PBEsol run on Ba2Cu3O5 (Cmmm, No. 65) finished: lowest optical phonon frequency at Γ (imaginary shown as negative) = 52.79 cm-1